Simulation summary

formula, space group, theory, result
orthorhombic Zn3Ag2Ba3, "Cmcm, orthorhombic", r²SCAN, mean Bader basin volume (Ba) 31.5 Å³; mean Bader basin volume (Ag) 31.5 Å³; mean Bader basin volume (Zn) 29.7 Å³
monoclinic TiRb2TeSeS, "C2/m, monoclinic", r²SCAN+rVV10, mean Bader basin volume (Rb) 30.2 Å³; mean Bader basin volume (Ti) 11.3 Å³; mean Bader basin volume (Te) 55.8 Å³; mean Bader basin volume (Se) 41.8 Å³; mean Bader basin volume (S) 41.7 Å³
Cr2CoC, Pnma, r²SCAN, mean Bader basin volume (Cr) 9.8 Å³; mean Bader basin volume (Co) 11.2 Å³; mean Bader basin volume (C) 9.2 Å³
tetragonal Ag2Rb3F6, "I4/mmm, tetragonal", r²SCAN, mean Bader basin volume (Rb) 25.8 Å³; mean Bader basin volume (Ag) 18.2 Å³; mean Bader basin volume (F) 15.8 Å³